Ti3NbN4 (No. 65)
functional: PBEsol
average DOS within approximately ±0.2 eV of the Fermi level: 0.415 states/eV per atom
Voigt–Reuss–Hill shear modulus: 186.1 GPa
aggregate Young's modulus Y (VRH): 465.0 GPa
Poisson's ratio ν_H in the Hill approximation: 0.249
isotropic aggregate V_P: 9.390 km s⁻¹
transverse sound velocity v_t of the polycrystalline aggregate: 5.428 km s⁻¹

Ni2CuSn (No. 25)
functional: r2SCAN+rVV10
average DOS within approximately ±0.2 eV of the Fermi level: 0.541 states/eV per atom

ordered PbSi0.5Ge1.5 (No. 156), on the lattice of Sn2SiGe3
functional: LDA
average DOS within approximately ±0.2 eV of the Fermi level: 0.111 states/eV per atom

CaZn2 (No. 191), +1% biaxial strain in the (0001) plane
functional: PBE
average DOS within approximately ±0.2 eV of the Fermi level: 0.663 states/eV per atom
mean Fermi velocity ⟨v_F⟩: 5.676 10⁵ m/s
avg. in-plane stress (+ = tension): 0.745 GPa

Nb2GeAs (No. 194)
functional: PBE
average DOS within approximately ±0.2 eV of the Fermi level: 0.544 states/eV per atom

ordered WGe0.5Si1.5 (No. 8), +1% uniaxial strain along [001]
functional: r²SCAN
average DOS within approximately ±0.2 eV of the Fermi level: 0.086 states/eV per atom
strain energy: 1.603 meV atom⁻¹
axial stress under uniaxial loading (tensile positive): 3.739 GPa

fcc titanium, -3% biaxial strain in the (110) plane
functional: LDA
average DOS within approximately ±0.2 eV of the Fermi level: 1.693 states/eV per atom
mean Fermi velocity ⟨v_F⟩: 3.505 10⁵ m/s

NiCuIn3 (P3m1)
functional: WC
average DOS within approximately ±0.2 eV of the Fermi level: 0.268 states/eV per atom